Computed values

Calculations on Cd4As3P5 (P2) with AM05 yield a formation energy of -0.1 eV per atom.